Calculated properties

HSE06 run on Co₅Fe₂Ni (I4/mmm, no. 139), uniaxial strain ε = -3% along [001] (remark: doubtful: the cells may be in different spin or electronic states, so their differences needn't come from the stated change) finished: net magnetic moment = 2.02 μB per atom
HSE06 run on Mn₃PdSn₄Y₂ (P4̄m2, no. 115) finished: net magnetic moment = 1.34 μB per atom
PBEsol run on CoPd (Pmma), at 20 GPa finished: net magnetic moment = 1.11 μB per atom [measured: CoPd (Fm-3m) at ambient pressure: saturation moment per atom = 1.16 μB (extrapolated to 0 K and infinite field, magnetic induction)]
LDA run on AsMnPd₅ (P4/mmm, no. 123), magnetic ordering: 120° spiral finished: net magnetic moment = 0.00 μB per atom